DFT results

In2MnZr2S6 (C2/m)
functional: PBEsol
average volume per atom: 23 A^3/atom

OsNi4 (Immm)
functional: r²SCAN
computed Eg: 0.0 eV

beta-GeTe
functional: SCAN
remark: doubtful: the gap is so narrow that the bands may be crossed or inverted
computed direct band gap: 0.134 eV

TaNbS (P4mm)
functional: vdW-DF3-opt1
near-Fermi-level density of states (DOS, window half-width ≈ 0.2 eV): 0.590 states/eV per atom

TaNO2F6 (C2/m), at 1 GPa
functional: MACE-MPA-0+D3(BJ) (machine-learned potential)
average volume per atom: 14 A^3/atom

Y2Co5P2 (P4/mmm), -1.5% biaxial strain in the (001) plane
functional: HSE06
remark: doubtful: the run may have ended in a false, metastable or unconverged electronic or spin state
near-Fermi-level density of states (DOS, window half-width ≈ 0.2 eV): 0.225 states/eV per atom
spin polarization around the Fermi energy: -9.54 %
maximum local spin moment: 1.875 μ_B

Ge7Si6C3 (R3m), at 3 GPa
functional: r²SCAN
near-Fermi-level density of states (DOS, window half-width ≈ 0.4 eV): 0.112 states/eV per atom

BaAg2Ga3 (P6/mmm)
functional: PBEsol
c44: 36.33 GPa
Poisson's ratio (Hill): 0.290
speed of sound (longitudinal, polycrystalline): 3.813 km/s
polycrystalline shear wave velocity: 2.074 km/s
Debye characteristic temperature from elastic data: 250.6 K